Computed values

Task: estimate the LDA result for STeTi [#164] ((0001)-plane biaxial strain: -4.5%, cell clamped out of plane).
Answer: density of states N(E) averaged over approximately EF ± 0.2 eV 0.502 states/eV per atom, strain energy Es 42.01 meV per atom and average in-plane stress (tensile positive) -8.025 GPa

Q: What does HSE06 give for Hf2InN [#194] (+1% isotropic strain within the (11-20) plane)?
A: The density of states N(E) averaged over approximately EF ± 0.2 eV is 0.306 states/eV per atom, the strain energy Es is 3.137 meV per atom and the average in-plane stress (tensile positive) is 3.052 GPa.

Task: estimate the MS-B86bl result for InIrZnZr [#216] (+2% strain applied along the [110] axis).
Answer: density of states N(E) averaged over approximately EF ± 0.2 eV 0.199 states/eV per atom, Fermi-surface average of vF 2.548 10⁵ m/s, strain energy Es 0.676 meV per atom and σ (uniaxial, tension positive) 1.234 GPa

Task: estimate the HSE06 result for PbHgSn2Se4 [Pmmm].
Answer: density of states N(E) averaged over approximately EF ± 0.2 eV 0.076 states/eV per atom

Q: What does LDA give for SrPt5 [P6/mmm] (-2.4% biaxial strain in the (10-10) plane)?
A: The density of states N(E) averaged over approximately EF ± 0.2 eV is 0.597 states/eV per atom.

Q: What does rVV10 give for HfNbPtS6 [#156] (same cell size and shape as HfTiPtS6)?
A: The density of states N(E) averaged over approximately EF ± 0.2 eV is 0.307 states/eV per atom.

Q: What does PBEsol+SOC give for Nb2PtTi [#131]?
A: The density of states N(E) averaged over approximately EF ± 0.2 eV is 0.759 states/eV per atom.

Q: What does r2SCAN give for CoFeSiTi [#216]?
A: The density of states N(E) averaged over approximately EF ± 0.2 eV is 0.404 states/eV per atom, the Fermi-surface average of vF is 2.813 10⁵ m/s, the degree of spin polarisation around EF is 99.64 % and the highest spin moment of any atom is 0.758 μ_B.